Computed values

splitting of the silicon–hydrogen bond of Si(SiH$_3$)$_3$–H (a cluster mimicking silicon) by the F⁻ anion in water, 4 further explicit waters, etchant at 1 mol/L, associative path | PBE0-D3(BJ)/SMD//B3LYP-D4 (remark: this method missed its lab check; the change with temperature is unreliable) | log10 of the per-bond transition state theory rate in s⁻¹ at 80 °C in 1 M etchant -6.4
reaction of the OH⁻ anion with AlCl2(H2O)–NH2 (model compound for AlN) that cleaves the Al–N linkage in water, 3 extra explicit H2O, [etchant] = 1 M, hydrolysis pathway | LC-ωPBE-D3(BJ)/SMD//B3LYP-D4 (remark: this method missed its lab check; the change with temperature is unreliable; the metal has fewer neighbors than in many solids, so may react far more easily than its film; the metal may hold too few waters; ωB97M-V's barriers on metals are below measured ones) | log10 of the per-bond transition state theory rate in s⁻¹ at 80 °C in 1 M etchant 8.1